First-principles data

At the r²SCAN0 level, Al4SnAs2Se in I-42m shows a calculated VBM–CBM gap of 2.3 eV.
At the HSE level, Mg3AlGaO6 in R3m shows a calculated VBM–CBM gap of 4.8 eV.
According to HSE06+D3(BJ), Hg2Te2Se3S in Cm (under biaxial strain of -1.5% in the (001) plane) has a calculated VBM–CBM gap of 0.9 eV.
According to HSE, Zr4CdGa in I422 (ε_[110] = -1%, uniaxial) has a calculated VBM–CBM gap of 0.0 eV.
According to HSE, BaIrNiZn in R3m has a calculated VBM–CBM gap of 0.0 eV.
At the DD-r²SCANH level, CaGaAlSe2S2 in P21 shows a calculated VBM–CBM gap of 3.0 eV.
According to PBEsol+SOC, Fe4Al3Ge in Im-3m has a calculated VBM–CBM gap of 0.0 eV.
According to HISS, BaSr2I6 in R-3m has a calculated VBM–CBM gap of 4.7 eV.